Computed values

hexagonal LaRh<sub>2</sub>Zn<sub>3</sub> in P6/mmm
functional: DFT (r2SCAN)
heat of formation: -0.57 eV/atom

tetragonal Ru<sub>4</sub>RhAl<sub>5</sub> in P4/m
functional: SG4
mean atomic volume: 13.2 A^3/atom

hexagonal Hf<sub>2</sub>SiN in P6<sub>3</sub>/mmc
functional: RPA@r2SCAN
heat of formation: -1.09 eV/atom

monoclinic K<sub>2</sub>Cd<sub>2</sub>OSe<sub>2</sub> in C2/m
functional: MS-PBEl
theoretical minimum direct energy gap: 1.688 eV

monoclinic Pd<sub>5</sub>Ge in C2/m
functional: hybrid DFT (HSE06)
theoretical energy gap: 0.00 eV

monoclinic KHBr<sub>2</sub> in C2/c
functional: DD-RSH-CAM
theoretical energy gap: 7.63 eV

rhombohedral ordered Rb<sub>0.8</sub>K<sub>0.2</sub>H in R-3m
functional: DFT-PBEsol
compression modulus: 13 GPa

cubic Na<sub>4</sub>AuCl<sub>3</sub> in Pm-3m
functional: hybrid DFT (HSE06)
heat of formation: -1.42 eV/atom

Ti4Cr in I4/m, -1.5% biaxial strain in the (001) plane
functional: hybrid DFT (HSE06)
theoretical energy gap: 0.00 eV

Sr2H3Br in P-3m1
functional: hybrid DFT (HSE06)
compression modulus: 36 GPa

rhombohedral CaSc<sub>2</sub>SnO<sub>6</sub> in R3
functional: DFT-PBEsol
remark: without LO-TO splitting
top zone-centre optical mode: 646 cm-1

CuAl2-type Ta<sub>2</sub>Ni in I4/mcm, ε<sub>biax</sub> = +1% in the (100) plane
functional: hybrid DFT (HSE06)
electronic density of states near the Fermi level (within about 0.2 eV): 0.704 states/eV per atom
E(ε) − E(0): 3.331 meV atom⁻¹
average of the two in-plane principal stresses (tension taken as positive): 3.381 GPa

trigonal ordered GaP<sub>0.75</sub>As<sub>0.25</sub> in P3m1, ε<sub>biax</sub> = -1% in the (11-20) plane
functional: DFT (r2SCAN)
mean atomic volume: 20.6 A^3/atom

hexagonal InPbSb in P6<sub>3</sub>mc
functional: hybrid DFT (HSE06)
remark: without LO-TO splitting
top zone-centre optical mode: 119 cm-1

hexagonal Zn<sub>3</sub>Ag in P-6m2
functional: hybrid DFT (HSE06)
remark: doubtful
electronic density of states near the Fermi level (within about 0.2 eV): 0.170 states/eV per atom
average v<sub>F</sub>: 12.10 10⁵ m/s

tetragonal CrMoNi<sub>8</sub> in P4/m
functional: AM05
electronic density of states near the Fermi level (within about 0.2 eV): 1.159 states/eV per atom